Computed values

anti-CdI2-type ditungsten carbide, (0001)-plane biaxial strain: +1.6% by MACE-MPA-0 (machine-learned potential) -> E_strain 8.225 meV/atom, mean biaxial stress (tension positive) 6.525 GPa